Computed values

compound, case, method, remark, result
gas-phase dissociative ionization e⁻ + MoF5(NHtBu) → MoF5 + NHtBu⁺ (rearranged) + 2 e⁻, -, B2GP-PLYP-D3(BJ)//ωB97X-D3(BJ), not checked against measurements, minimum energy thermochemically required for the reaction at 0 K 7.40 eV
diffusion of the pair of substitutional Ge and a vacancy on Si sites along the Σ5 (210)[001] symmetric tilt grain boundary in diamond-cubic Si, q = 0, r2SCAN, not checked against measurements, "activation energy for migration along [001] 2.14 eV; activation energy for migration along [1-20] 2.18 eV; lowest-direction migration energy relative to bulk 1.63 eV; migration barrier in the easiest direction minus the bulk's, plus the segregation energy -0.24 eV"